{"compound": "Ag2ZnGeTe4", "space_group": "I-4, tetragonal", "method": "DSH", "calculated E_gap [eV]": 1.0}
{"compound": "NbW3", "space_group": "Fm-3m, cubic", "method": "r²SCAN", "remark": "without LO-TO splitting", "highest optical phonon frequency at Γ [cm^-1]": 248}
{"compound": "Mg3Cd", "space_group": "Fm-3m, cubic", "method": "HSE", "min. optical phonon freq. at Γ (imag. as negative) [cm^-1]": 111.2}
{"compound": "KRbAg2O4", "space_group": "Amm2", "method": "GGA-PBEsol", "static relative permittivity": 7}